Calculated properties

With rev-vdW-DF2, we obtain for an adlayer of atomic F on Al/Ni-terminated NiAl(110) (0.94 nm² cell) (remark: not checked against measurements; the surface itself rearranges; at best metastable in rev-vdW-DF2; may be far too high, as forms that rebuild the surface were set aside) an adlayer formation energy per adsorbate at 16.0/nm², with gas-phase F₂ as the reference state of -3.80 eV.
Calculations on SiF on Pt(111) (in-plane cell area 1.29 nm²) with optB88-vdW//rev-vdW-DF2 yield a mean formation energy per adsorbate at 0.8 per nm², referenced to HF(g), SiH₄(g) and H₂(g) of -3.47 eV, a mean formation energy per adsorbate at 2.3 per nm², referenced to HF(g), SiH₄(g) and H₂(g) of -3.40 eV and a mean formation energy per adsorbate at 4.7 per nm², referenced to HF(g), SiH₄(g) and H₂(g) of -3.29 eV.
With optB88-vdW//rev-vdW-DF2, we obtain for a layer of adsorbed CH₃CH(CH₂)CH₃ on aluminum-terminated RuAl (100) (in-plane cell area 1.07 nm²) (remark: not checked against measurements; at best metastable in rev-vdW-DF2; a forced packing, past saturation) a ΔEf per adsorbate at 7.4 nm^-2 vs. CH₄(g) and H₂(g), mean of 3.78 eV.
Calculations on an adlayer of SiCl on Cu(111) (0.9 nm² cell) with rev-vdW-DF2 (remark: at best metastable in rev-vdW-DF2) yield a mean formation energy per adsorbate at 7.8 per nm², referenced to SiH₄(g), HCl(g) and H₂(g) of -1.24 eV and a mean formation energy per adsorbate at 8.9 per nm², referenced to SiH₄(g), HCl(g) and H₂(g) of -1.16 eV.
With r2SCAN+rVV10//rev-vdW-DF2, we obtain for P adlayer on δ-Ni₂Si (100) with Ni termination, indexed with b < a < c (in-plane cell area 1.05 nm²) (remark: not checked against measurements) a ΔEf per adsorbate at 15.3 nm^-2 vs. PH₃(g) and H₂(g), mean of -0.57 eV.
Calculations on SiH on CoSi(100) with mixed Co/Si termination (in-plane cell area 1.17 nm²) with RPBE//rev-vdW-DF2 (remark: not checked against measurements; a forced packing, past saturation) yield a ΔEf per adsorbate at 15.4 nm^-2 vs. SiH₄(g) and H₂(g), mean of 0.23 eV.
Calculations on an adlayer of Cp on Ni/Si-terminated NiSi(010) (axes b < a < c) (1.73 nm² cell) with r2SCAN+rVV10//rev-vdW-DF2 (remark: not checked against measurements; a forced packing, past saturation) yield a ΔEf per adsorbate at 5.2 nm^-2 vs. CH₄(g) and H₂(g), mean of 6.40 eV.
With r2SCAN+rVV10//rev-vdW-DF2, we obtain for an adlayer of CHC on Si-terminated Mo5Si3(110) (1.01 nm² cell) (remark: not checked against measurements; the surface itself rearranges; lies above a mixture of thinner and denser layers in rev-vdW-DF2) a ΔEf per adsorbate at 6.0 nm^-2 vs. CH₄(g) and H₂(g), mean of 3.69 eV.
With rev-vdW-DF2, we obtain for an adlayer of WCp on Si-terminated tetragonal WSi2(112) (in-plane cell area 1.66 nm²) (remark: not checked against measurements) an average formation energy per adsorbate at a coverage of 0.6 nm⁻², relative to bulk W and gas-phase CH₄ and H₂ of 3.83 eV, an average formation energy per adsorbate at a coverage of 1.2 nm⁻², relative to bulk W and gas-phase CH₄ and H₂ of 3.85 eV, an average formation energy per adsorbate at a coverage of 1.8 nm⁻², relative to bulk W and gas-phase CH₄ and H₂ of 3.83 eV, an average formation energy per adsorbate at a coverage of 2.4 nm⁻², relative to bulk W and gas-phase CH₄ and H₂ of 3.85 eV, an average formation energy per adsorbate at a coverage of 3.0 nm⁻², relative to bulk W and gas-phase CH₄ and H₂ of 4.10 eV and an average formation energy per adsorbate at a coverage of 3.6 nm⁻², relative to bulk W and gas-phase CH₄ and H₂ of 4.35 eV.
Calculations on SiCl on Mo(321) (in-plane cell area 1.11 nm²) with RPBE//rev-vdW-DF2 yield a mean formation energy per adsorbate at 7.2 per nm², referenced to SiH₄(g), HCl(g) and H₂(g) of -1.86 eV, a mean formation energy per adsorbate at 9.0 per nm², referenced to SiH₄(g), HCl(g) and H₂(g) of -1.56 eV and a mean formation energy per adsorbate at 9.9 per nm², referenced to SiH₄(g), HCl(g) and H₂(g) of -1.40 eV.
Calculations on an adlayer of atomic O on Hf/N-terminated HfN(100) (1.03 nm² cell) with rev-vdW-DF2 (remark: not checked against measurements; the surface itself rearranges; at best metastable in rev-vdW-DF2; the program warned about an electronic state; may be far too high, as forms that rebuild the surface were set aside) yield an adlayer formation energy per adsorbate at 5.8/nm², with gas-phase O₂ as the reference state of -3.73 eV and an adlayer formation energy per adsorbate at 6.8/nm², with gas-phase O₂ as the reference state of -3.57 eV.
Calculations on a cyclopentadienyl adlayer on Al-terminated Al₃Ti(110) (in-plane cell area 1.4 nm²) with optB88-vdW//rev-vdW-DF2 (remark: not checked against measurements) yield a ΔEf per adsorbate at 0.7 nm^-2 vs. CH₄(g) and H₂(g), mean of 5.11 eV, a ΔEf per adsorbate at 1.4 nm^-2 vs. CH₄(g) and H₂(g), mean of 5.09 eV, a ΔEf per adsorbate at 2.1 nm^-2 vs. CH₄(g) and H₂(g), mean of 5.12 eV, a ΔEf per adsorbate at 2.9 nm^-2 vs. CH₄(g) and H₂(g), mean of 5.19 eV, a ΔEf per adsorbate at 3.6 nm^-2 vs. CH₄(g) and H₂(g), mean of 5.29 eV and a ΔEf per adsorbate at 4.3 nm^-2 vs. CH₄(g) and H₂(g), mean of 5.37 eV.
Calculations on an adlayer of TaCp on Si-terminated TaSi2(10-12) (in-plane cell area 1.53 nm²) with r2SCAN+rVV10//rev-vdW-DF2 (remark: not checked against measurements; the surface itself rearranges; a forced packing, past saturation; may be too high, as it was run without spin) yield an average formation energy per adsorbate at a coverage of 4.6 nm⁻², relative to bulk Ta and gas-phase CH₄ and H₂ of 5.52 eV.
With RPBE//rev-vdW-DF2, we obtain for an adlayer of SiH on Si-terminated tetragonal MoSi2(112) (1.24 nm² cell) (remark: not checked against measurements; lies above a mixture of thinner and denser layers in rev-vdW-DF2) a ΔEf per adsorbate at 2.4 nm^-2 vs. SiH₄(g) and H₂(g), mean of 0.07 eV.
With rev-vdW-DF2, we obtain for a layer of surface-bound methylcyclopentadienyl groups on (211)-oriented rhodium (in-plane cell area 1.07 nm²) (remark: not checked against measurements; a forced packing, past saturation) a ΔEf per adsorbate at 3.7 nm^-2 vs. CH₄(g) and H₂(g), mean of 5.01 eV, a ΔEf per adsorbate at 4.7 nm^-2 vs. CH₄(g) and H₂(g), mean of 5.65 eV and a ΔEf per adsorbate at 5.6 nm^-2 vs. CH₄(g) and H₂(g), mean of 6.06 eV.
Calculations on a layer of adsorbed N(CH₃)₂ on silicon-terminated CoSi₂ (111) (in-plane cell area 1.12 nm²) with RPBE//rev-vdW-DF2 (remark: not checked against measurements; the surface itself rearranges; at best metastable in rev-vdW-DF2; a forced packing, past saturation) yield a mean formation energy per adsorbate at 7.2 per nm², referenced to CH₄(g), NH₃(g) and H₂(g) of 4.06 eV.